| crystal | space group | case | theory | remark | result |
|---|---|---|---|---|---|
| cubic GaPdIrFe | F$\bar{4}$3m, #216 | - | SevenNet-0 (machine-learned potential) | doubtful: the cell is unstable against strain in DFT | stiffness matrix element C11 156.8 GPa; stiffness matrix element C12 195.8 GPa; stiffness matrix element C44 55.99 GPa |
| tetragonal NiTi$_{2}$ | I4/mcm, #140 | - | PET-OMat-S (machine-learned potential) | - | stiffness matrix element C11 132.4 GPa; stiffness matrix element C12 157.7 GPa; stiffness matrix element C13 93.23 GPa; stiffness matrix element C33 190.9 GPa; stiffness matrix element C44 11.94 GPa |
| Ag | I4/mmm | - | r2SCAN | doubtful: the cell is unstable against strain in DFT | stiffness matrix element C11 93.40 GPa; stiffness matrix element C12 110.5 GPa; stiffness matrix element C13 100.0 GPa; stiffness matrix element C33 111.2 GPa; stiffness matrix element C44 52.27 GPa |
| NiCu6 | R-3m | - | PET-OMat-S (machine-learned potential) | - | stiffness matrix element C11 260.7 GPa; stiffness matrix element C12 118.2 GPa; stiffness matrix element C13 79.07 GPa; stiffness matrix element C33 299.3 GPa; stiffness matrix element C44 32.40 GPa |
| CoAu2In2 | P3m1 | - | HSE06 | doubtful | stiffness matrix element C11 104.9 GPa; stiffness matrix element C12 105.1 GPa; stiffness matrix element C13 54.43 GPa; stiffness matrix element C33 157.2 GPa; stiffness matrix element C44 38.23 GPa |
| tetragonal Mn$_{2}$HfAs$_{2}$ | I4/mmm, #139 | in the HfMn$_{2}$P$_{2}$ lattice | SevenNet-0 (machine-learned potential) | - | stiffness matrix element C11 320.3 GPa; stiffness matrix element C12 387.2 GPa; stiffness matrix element C13 269.8 GPa; stiffness matrix element C33 454.7 GPa; stiffness matrix element C44 23.54 GPa |
| tetragonal CuCsBr$_{2}$ | P4/nmm, #129 | - | PET-OMAD-S (machine-learned potential) | - | stiffness matrix element C11 30.37 GPa; stiffness matrix element C12 35.86 GPa; stiffness matrix element C13 6.50 GPa; stiffness matrix element C33 32.96 GPa; stiffness matrix element C44 4.19 GPa |
| tetragonal Lu$_{2}$Pb$_{2}$O$_{5}$ | P4/mmm, #123 | - | MACE-MPA-0 (machine-learned potential) | doubtful: the cell is unstable against strain in DFT | stiffness matrix element C11 67.31 GPa; stiffness matrix element C12 231.0 GPa; stiffness matrix element C13 67.39 GPa; stiffness matrix element C33 113.5 GPa; stiffness matrix element C44 20.29 GPa |
| CoAl2 | I4/mmm | - | PET-OMat-S (machine-learned potential) | - | stiffness matrix element C11 139.1 GPa; stiffness matrix element C12 151.1 GPa; stiffness matrix element C13 113.1 GPa; stiffness matrix element C33 172.0 GPa; stiffness matrix element C44 125.0 GPa |
| rhombohedral CdPb$_{3}$S$_{4}$ | R$\bar{3}$m, #166 | in the Pb$_{3}$CdSe$_{4}$ lattice | PET-OMAD-S (machine-learned potential) | - | stiffness matrix element C11 36.53 GPa; stiffness matrix element C12 50.02 GPa; stiffness matrix element C13 25.08 GPa; stiffness matrix element C33 65.95 GPa; stiffness matrix element C44 1.60 GPa |
| tetragonal CoFe$_{2}$ScC | P4/mmm, #123 | - | r2SCAN | doubtful: the cell is unstable against strain in DFT | stiffness matrix element C11 85.68 GPa; stiffness matrix element C12 141.5 GPa; stiffness matrix element C13 64.00 GPa; stiffness matrix element C33 227.4 GPa; stiffness matrix element C44 -95.95 GPa |
| tetragonal AuSrTeF | P4/nmm, #129 | - | r2SCAN | doubtful: the cell is unstable against strain in DFT | stiffness matrix element C11 94.51 GPa; stiffness matrix element C12 41.88 GPa; stiffness matrix element C13 47.73 GPa; stiffness matrix element C33 58.70 GPa; stiffness matrix element C44 -37.32 GPa |
| SrSc2S4 | I422 | - | PBEsol | doubtful: the cell is unstable against strain in DFT | stiffness matrix element C11 57.48 GPa; stiffness matrix element C12 8.66 GPa; stiffness matrix element C13 13.93 GPa; stiffness matrix element C33 124.6 GPa; stiffness matrix element C44 -6.51 GPa |
| cubic InPd$_{2}$Li | Fm$\bar{3}$m, #225 | in the ZrPd$_{2}$In lattice | SevenNet-l3i5 (machine-learned potential) | - | stiffness matrix element C11 41.50 GPa; stiffness matrix element C12 51.05 GPa; stiffness matrix element C44 21.36 GPa |
| KLiWO4 | I-4 | - | PET-OMAD-S (machine-learned potential) | - | stiffness matrix element C11 32.85 GPa; stiffness matrix element C12 25.82 GPa; stiffness matrix element C13 24.03 GPa; stiffness matrix element C33 27.28 GPa; stiffness matrix element C44 -0.72 GPa |
| PbGeAs2 | I-42d | - | PET-OMat-S (machine-learned potential) | doubtful: it relaxed to a cell whose proportions differ from the given one's by over 8% | stiffness matrix element C11 95.42 GPa; stiffness matrix element C12 55.47 GPa; stiffness matrix element C13 18.84 GPa; stiffness matrix element C33 44.84 GPa; stiffness matrix element C44 10.64 GPa |
| rhombohedral Ni$_{2}$Co$_{7}$Y$_{3}$ | R$\bar{3}$m, #166 | - | r2SCAN | doubtful | stiffness matrix element C11 136.0 GPa; stiffness matrix element C12 129.7 GPa; stiffness matrix element C13 103.4 GPa; stiffness matrix element C33 189.0 GPa; stiffness matrix element C44 -30.91 GPa |
| trigonal ScAuSe$_{2}$ | P3m1, #156 | - | PBEsol | doubtful: the cell is unstable against strain in DFT | stiffness matrix element C11 67.42 GPa; stiffness matrix element C12 87.73 GPa; stiffness matrix element C13 70.47 GPa; stiffness matrix element C33 104.0 GPa; stiffness matrix element C44 6.36 GPa |
| tetragonal GaIr$_{4}$Sc$_{5}$ | P4/mmm, #123 | - | PET-OMat-S (machine-learned potential) | - | stiffness matrix element C11 146.8 GPa; stiffness matrix element C12 155.6 GPa; stiffness matrix element C13 115.1 GPa; stiffness matrix element C33 169.3 GPa; stiffness matrix element C44 78.80 GPa |
| trigonal PtIrCa$_{2}$O$_{6}$ | P$\bar{3}$m1, #164 | - | MACE-MPA-0 (machine-learned potential) | - | stiffness matrix element C11 119.5 GPa; stiffness matrix element C12 57.37 GPa; stiffness matrix element C13 65.73 GPa; stiffness matrix element C33 246.5 GPa; stiffness matrix element C44 -42.72 GPa |
| rhombohedral TaRb$_{3}$SeTe$_{3}$ | R3m, #160 | - | PBEsol | - | stiffness matrix element C11 16.21 GPa; stiffness matrix element C12 10.10 GPa; stiffness matrix element C13 9.08 GPa; stiffness matrix element C33 24.09 GPa; stiffness matrix element C44 5.33 GPa |
| tetragonal TlHg$_{2}$LiTe$_{4}$ | I$\bar{4}$2m, #121 | - | SevenNet-0+D3(BJ) (machine-learned potential) | - | stiffness matrix element C11 30.20 GPa; stiffness matrix element C12 35.36 GPa; stiffness matrix element C13 33.51 GPa; stiffness matrix element C33 44.03 GPa; stiffness matrix element C44 6.52 GPa |
| cubic PbV | P2$_{1}$3, #198 | - | r2SCAN | doubtful: the cell is unstable against strain in DFT | stiffness matrix element C11 163.1 GPa; stiffness matrix element C12 86.93 GPa; stiffness matrix element C44 -34.29 GPa |
| La2TiN2Te2 | I4/mmm | - | PET-OMAD-S (machine-learned potential) | - | stiffness matrix element C11 154.7 GPa; stiffness matrix element C12 78.56 GPa; stiffness matrix element C13 11.01 GPa; stiffness matrix element C33 2.22 GPa; stiffness matrix element C44 -6.20 GPa |
| tetragonal BiZn$_{2}$Na$_{2}$As | P$\bar{4}$m2, #115 | - | r2SCAN | doubtful: the cell is unstable against strain in DFT | stiffness matrix element C11 60.55 GPa; stiffness matrix element C12 35.31 GPa; stiffness matrix element C13 23.89 GPa; stiffness matrix element C33 73.94 GPa; stiffness matrix element C44 -25.40 GPa |
| tetragonal Ni$_{4}$PtPd$_{2}$Co | P4/mmm, #123 | - | PBEsol | - | stiffness matrix element C11 315.1 GPa; stiffness matrix element C12 180.9 GPa; stiffness matrix element C13 188.0 GPa; stiffness matrix element C33 292.2 GPa; stiffness matrix element C44 131.9 GPa; Poisson's ratio from the Hill-averaged bulk and shear moduli 0.315 |
| trigonal ZnBa$_{2}$O$_{3}$ | P$\bar{3}$m1, #164 | - | SevenNet-l3i5 (machine-learned potential) | doubtful: the cell is unstable against strain in DFT | stiffness matrix element C11 1.93 GPa; stiffness matrix element C12 164.6 GPa; stiffness matrix element C13 52.77 GPa; stiffness matrix element C33 133.3 GPa; stiffness matrix element C44 18.78 GPa |
| rhombohedral rubidium hexafluorobromate (RbBrF$_{6}$) | R$\bar{3}$m, #166 | in the CsBrF$_{6}$ lattice | LDA | - | stiffness matrix element C11 28.30 GPa; stiffness matrix element C12 12.97 GPa; stiffness matrix element C13 7.86 GPa; stiffness matrix element C33 31.21 GPa; stiffness matrix element C44 0.28 GPa |
| rhombohedral NiSrCl$_{6}$ | R$\bar{3}$, #148 | - | LDA+U | - | stiffness matrix element C11 70.11 GPa; stiffness matrix element C12 47.25 GPa; stiffness matrix element C13 37.21 GPa; stiffness matrix element C33 73.90 GPa; stiffness matrix element C44 11.18 GPa |
| rhombohedral Ir$_{4}$MoTi$_{3}$ | R$\bar{3}$m, #166 | - | MACE-MPA-0 (machine-learned potential) | - | stiffness matrix element C11 334.0 GPa; stiffness matrix element C12 232.3 GPa; stiffness matrix element C13 173.8 GPa; stiffness matrix element C33 336.6 GPa; stiffness matrix element C44 -1.53 GPa |
| tetragonal La$_{2}$SmO$_{4}$Cl | P4/mmm, #123 | - | SevenNet-l3i5 (machine-learned potential) | - | stiffness matrix element C11 142.5 GPa; stiffness matrix element C12 52.59 GPa; stiffness matrix element C13 14.30 GPa; stiffness matrix element C33 60.92 GPa; stiffness matrix element C44 -12.87 GPa |
| tetragonal ordered Zr$_{0.5}$Ti$_{0.5}$SiSe | P4mm, #99 | - | r2SCAN | - | stiffness matrix element C11 242.8 GPa; stiffness matrix element C12 61.54 GPa; stiffness matrix element C13 58.34 GPa; stiffness matrix element C33 22.22 GPa; stiffness matrix element C44 68.97 GPa |